r2SCAN+rVV10 fit to orders, mean field gives ilmenite-type NiMnO3 (transition: Curie) a mean-field TC from exchange constants fitted to the energies of magnetic configurations of 532 K.
r2SCAN+U fit to orders, mean field predicts that KCrF6 (R-3) has a mean-field TC from exchange constants fitted to the energies of magnetic configurations of 2 K.
r2SCAN+U fit to orders, mean field predicts that Ra3Fe2O7 (No. 68) has a mean-field TC from exchange constants fitted to the energies of magnetic configurations of 341 K.
r2SCAN+U fit to orders, mean field gives Fe2OF3 (C2/m) (transition: Curie) a mean-field TC from exchange constants fitted to the energies of magnetic configurations of 486 K.
r2SCAN+U fit to orders predicts that NbV3O6 (No. 146) (transition: Curie) has a mean-field TC from exchange constants fitted to the energies of magnetic configurations of 612 K, a Curie–Weiss temperature ΘCW from exchange parameters fitted to magnetic orderings of -436 K, a magnon bandwidth W from a fit to the energies of magnetic configurations of 176 meV and a spin stiffness D (fit to magnetic orderings) of 536 meV Å².
r2SCAN fit to orders, mean field gives KCrI3 (No. 62) a mean-field TC from exchange constants fitted to the energies of magnetic configurations of 329 K.
r2SCAN+U fit to orders predicts that Mn2TaMoO6 (No. 146) (transition: Curie) has a mean-field TC from exchange constants fitted to the energies of magnetic configurations of 311 K, a Curie–Weiss temperature ΘCW from exchange parameters fitted to magnetic orderings of -303 K, a magnon bandwidth W from a fit to the energies of magnetic configurations of 82 meV and a spin stiffness D (fit to magnetic orderings) of 106 meV Å².
r2SCAN+U fit to orders, mean field gives LiPdCrF6 (No. 163) a mean-field TC from exchange constants fitted to the energies of magnetic configurations of 166 K.
r2SCAN+U fit to orders, mean field predicts that Fe3CrO6 (No. 146) (transition: Curie) has a mean-field TC from exchange constants fitted to the energies of magnetic configurations of 810 K.
r2SCAN+U fit to orders gives Na2NiFeF7 (Imma) (transition: Curie) a mean-field TC from exchange constants fitted to the energies of magnetic configurations of 144 K, a Curie–Weiss temperature ΘCW from exchange parameters fitted to magnetic orderings of -117 K, a magnon bandwidth W from a fit to the energies of magnetic configurations of 40 meV and a spin stiffness D (fit to magnetic orderings) of 106 meV Å². As measured, it has a Curie-Weiss temperature of -50 K.
r2SCAN+U fit to orders, mean field predicts that LaMnO3 (lanthanum manganite) (No. 14) has a mean-field TC from exchange constants fitted to the energies of magnetic configurations of 834 K.
r2SCAN+U fit to orders, mean field gives Mn2TeO6 (P21212) (transition: Curie) a mean-field TC from exchange constants fitted to the energies of magnetic configurations of 366 K.